Computed values

r²SCAN predicts that Nb$_5$In$_2$ in I4/mmm, No. 139 has a ΔH$_f$ of 0.04 eV atom⁻¹.